formula; case; theory; remark; result
Hf0.5Zr0.5O2 in the tetragonal P42/nmc structure with Mg replacing 3.12% of the cations, charge-balanced by vacancies on 1.56% of the O sites; clamped to the polar phase's (111) plane at +1% biaxial strain, in its own lowest orientation, one quasi-random Zr16Hf15MgO63 cell; HSE06 on r2SCAN+rVV10 geometries; "not checked against measurements; the tetragonal cell is distorted, and is tetragonal only on average"; calculated bandgap (counting any defect levels) 5.76 eV
gaseous MoBr4; -; ωB97M-V//ωB97X-D3(BJ); -; ground-state multiplicity 3